compound	symmetry	theory	remark	mixing enthalpy with respect to Ama2 LiHSe and Ama2 NaHSe [meV per atom]
NaLi3H4Se4	P2	PBEsol	doubtful: the cell and its end members may not have kept one structure	7.291